Computed values

The (Ga_Mg + Sc_Mg) complex in magnesia (MgO) [Fm3̄m, no. 225] (charge 0) was studied in r²SCAN (remark: such values missed their lab check, which had only other elements), where its mean initial-state Mg 2p binding energy shift of 4 atoms at 2.6 Å from the defect centre, relative to the pristine crystal equals 0.20 eV and its mean initial-state Mg 2p binding energy shift of 2 atoms at 3.5 Å from the defect centre, relative to the pristine crystal equals -0.49 eV.